DFT results

Formula, Space group, Case, Method, Remark, Result
MgSc2Al9, P4/mmm, "Sc-site Hf, 1-in-8 replacement", DFT-r2SCAN, -, lattice parameter a 4.085 Å; unit-cell parameter c 12.29 Å; mean dopant-site bond length (CN = 12) 2.891 Å; ΔV_atom/V_atom -0.196 %
Sc2InSe, P63/mmc, "(11-20) surface, 5.4 Å film", DFT-r2SCAN, -, surface energy per unit area 0.96 J/m2
WMo2S6, Cm, "sheet, 1 layer", rVV10, -, ionization potential 6.01 eV
(11-20)-oriented Ru3Rh3Co surface, R3m, d_slab = 6.6 Å, DFT-PBEsol, -, surface energy per unit area 2.97 J/m2
NbW6Mo, P4/mmm, "neutral vacant W site (site 2 of 3), 32-atom simulation cell, with respect to the elemental phases", PET-OMAD-S (machine-learned potential), -, formation energy E_f 4.12 eV
ordered Sn0.6Ge0.1Si0.3, R3m, "neutral vacant Si site (next to 3 Si and 1 Sn), 30-atom simulation cell, with respect to the elemental phases", DFT-PBEsol, doubtful: it relaxed to a cell whose proportions differ from the given one's by over 8%, formation energy E_f 1.44 eV
LaCuO3, R-3c, "La-site Ba, 1-in-8 replacement", DFT-r2SCAN, -, lattice parameter a 5.475 Å; unit-cell parameter c 13.27 Å; mean dopant-site bond length (CN = 9) 2.780 Å; ΔV_atom/V_atom 0.349 %
(100)-oriented SrAg2SbAs surface, P4/nmm, d_slab = 6.9 Å, DFT-HSE06, doubtful: it includes the strain energy of another functional's geometry, surface energy per unit area 0.59 J/m2